Computed values

CrB-type niobium monoboride, (001) surface plane, 4.7 Å thick layer / vdW-DF-C09 (remark: doubtful: it includes the strain energy of another functional's geometry) / surface formation energy: 3.86 J m⁻²
ilmenite-type MgSnO3 [R-3], (0001) surface, 4.6 Å film / rigid-ion Morse (force field) / surface formation energy: 0.92 J m⁻²